Simulation summary

Calculations on ZrFeCo (space group Imma) with r²SCAN yield a compression modulus of 146 GPa. With r²SCAN, we obtain for FeSbTe(001) (space group P21/c) a surface energy γ of 0.52 J/m².